Ni2Al3 (P-3m1), off-center F on Ni's site / RPBE (remark: not checked against measurements; a lower pair with a displaced host atom isn't counted) / defect formation energy relative to the lowest-energy F site at the Ni-rich limit where a native defect becomes spontaneous 0.25 eV